First-principles data

According to r2SCAN meta-GGA, the (211) surface of Sc2AlSi2 (space group P4/mbm) has a vacuum work function of 4.1 eV.

According to r2SCAN meta-GGA, a La2InN(0 0 1) slab (space group Cmcm, No. 63) has a vacuum work function of 2.6 eV.

According to r²SCAN+rVV10, a NaZnSb2(0 1 2) slab (space group Pmmn, No. 59) has a vacuum work function of 4.6 eV.

According to r²SCAN+rVV10, a Sc3AsTe(0 0 1) slab (space group P2_1/m, No. 11) has a vacuum work function of 2.8 eV.

According to r2SCAN meta-GGA, a CaLaZn10(0 0 1) slab (space group Pmmm, No. 47) has a vacuum work function of 3.2 eV.

According to r2SCAN meta-GGA, the (107) surface of Sr3Ag4Ga4 (space group Immm) has a vacuum work function of 3.4 eV.

At the r2SCAN meta-GGA level, a Ca3Ga3Al(2 0 -1) slab (space group C2/m, No. 12) shows a vacuum work function of 2.8 eV.

At the r2SCAN meta-GGA level, a Ta4MoC4(3 1 0) slab (space group I4/m, No. 87) shows a vacuum work function of 3.7 eV.

At the r2SCAN meta-GGA level, a Fe6SiB2(10-11) slab (space group P-62m, No. 189) shows a vacuum work function of 4.0 eV.

According to r2SCAN meta-GGA, a Pd2NbAl(0 0 1) slab (space group P4/mmm, No. 123) has a vacuum work function of 4.3 eV.

According to r2SCAN meta-GGA, a Sc6ZnTe2(10-10) slab (space group P-62m, No. 189) has a vacuum work function of 3.5 eV.

According to r²SCAN+D4, a Sc2GeCl2(0001) slab (space group R-3m, No. 166) has a vacuum work function of 4.4 eV.

According to r²SCAN+rVV10, a LaGeBi(0 2 1) slab (space group Cmcm, No. 63) has a vacuum work function of 4.3 eV.

At the r2SCAN meta-GGA level, a Mg2Ni5B4(0 0 1) slab (space group C2/m, No. 12) (spin polarisation off) shows a vacuum work function of 3.8 eV.

According to r2SCAN meta-GGA, an A15 Nb3Te(1 1 0) slab has a vacuum work function of 3.9 eV.

According to r²SCAN+rVV10, the (0001) surface of Bi3In3Se8 (space group R-3m) has a vacuum work function of 4.9 eV.